First-principles data

YTi$_{2}$Rh$_{2}$ in I4/mmm, neutral interstitial H atom ($\mathrm{H_{i}}$), 25-atom cell, μ$_{i}$ = μ$_{i}$(pure element) | GAM (remark: doubtful: it includes the strain energy of another functional's geometry) | formation energy 0.15 eV